| formula | system | method | remark | result |
|---|---|---|---|---|
| an O vacancy in amorphous In-Zn oxide (In:Zn = 2:1) | 168-atom sample no. 4 | r²SCAN | a learned potential made the glass; not checked against measurements | migration energy for long-range transport measured from the global-minimum site, charge state +2 1.18 eV |
| H at an interstitial site in amorphous In-Ga oxide (In:Ga = 2:1 at. ratio) | 180-atom sample no. 1 | HSE06 | a learned potential made the glass; the activation energy is too high, to judge by measurements | migration energy for long-range transport measured from the global-minimum site, charge state +1 1.33 eV |